First-principles data

When Cu4In3Sn3Sb2 (R3m, #160) is calculated with MACE-MPA-0 (machine-learned potential), the volume is 23.1 Å³/atom.
We ran GAM on Si2GeC3 (Cm, #8) (Cm site ordering, fraction of unlike pairs = 50%) (remark: doubtful: it includes the strain energy of another functional's geometry) and found that its energy of formation is 0.12 eV/atom.
When fergusonite lutetium niobate (C2/c, #15) is calculated with HSE12s+SOC (remark: doubtful), the mean electron mass is 1.42 m_e.
We ran PBEsol+DMFT on CrSn2 (P6222, #180) ((0001)-plane biaxial strain: +0.75%) and found that its largest lasting moment of a d shell in the paramagnet is 3.394 μB and its largest instantaneous moment of a d shell is 3.675 μB.
When Mo3Pt2 (P63/mmc, #194) is calculated with SevenNet-0 (machine-learned potential), the lowest optical phonon at the zone centre (negative if imaginary) is 44.34 cm⁻¹.
When TbNiBi (F-43m, #216) is calculated with DFT (PBEsol), the shear modulus (Hill average) is 51.02 GPa, the Young's modulus (Hill average) is 128.0 GPa, the elastic constant C11 is 179.2 GPa, the elastic constant C12 is 40.55 GPa, the elastic constant C44 is 41.48 GPa and the largest spin moment on one atom is 5.883 μB.
We ran mBEEF on MnCoB2 (Pmc21, #26) (remark: doubtful: it includes the strain energy of another functional's geometry) and found that its energy of formation is -0.27 eV/atom.
When AgZn2GaSe4 (I-42m, #121) is calculated with DFT (PBEsol), the volume is 23.3 Å³/atom.
When Fe4CoAl2 (R-3m, #166) (using the Fe4CoGa2 cell parameters) is calculated with r2SCAN meta-GGA, the density of states within about 0.2 eV of the Fermi level is 0.622 states/eV per atom, the spin polarisation near the Fermi level is -36.52 % and the largest spin moment on one atom is 2.584 μB.
When GaAl3P2Sb2 (Cm) is calculated with WC, the computed smallest direct gap is 0.469 eV.
We ran r2SCAN meta-GGA on CdMgSTe (I-4m2, #119) and found that its density is 5.269 g/cm³, its mean distance to the nearest neighbour is 2.666 Å, its lattice constant a is 5.730 Å, its lattice constant c is 11.38 Å and its mean distance from the Mg site to its 6 nearest neighbours is 2.868 Å.
We ran AM05 on BaCa2Pb (Cmcm) and found that its elastic Debye temperature is 165.4 K.
We ran r2SCAN meta-GGA on B2 uranium antimonide and found that its bulk modulus is 83 GPa. In experiments on USb (Pm-3m), the bulk modulus is 84 GPa (8-coordinate, high-pressure phase).
We ran DFT (PBEsol) on MgNa2SnTe4 (I-4, #82) (remark: without LO-TO splitting) and found that its top optical phonon is 269 cm-1.
When PtAg2Au2 (Cm, #8) (using the PtCd2Ag2 cell parameters) is calculated with AM05, the density of states within about 0.2 eV of the Fermi level is 0.321 states/eV per atom.
We ran DFT (PBEsol) on Ca2IrInO6 (C2/m, #12) and found that its mean distance from the Ca site to its 5 nearest neighbours is 2.356 Å.